Computed values

At the HSE06 on r2SCAN+rVV10 geometries level, the antipolar Pbca phase of ZrO₂ with Sc substituted on 6.25% of the cation sites and 1.56% of the O sites vacant for charge compensation (εxx = εyy = -2% referred to the polar phase's (111) plane, this phase's own lowest-energy orientation, one SQS realization, Zr₃₀Sc₂O₆₃) (remark: not checked against measurements) shows a computed electronic band gap (counting any defect levels) of 4.9 eV.

At the HSE06 on r2SCAN+rVV10 geometries level, polar orthorhombic (Pca21) Hf₀.₅Zr₀.₅O₂ (εxx = εyy = +3% referred to the polar phase's (111) plane, this phase's own lowest-energy orientation, one SQS realization, Hf₁₆Zr₁₆O₆₄) (remark: not checked against measurements) shows a computed electronic band gap of 5.7 eV.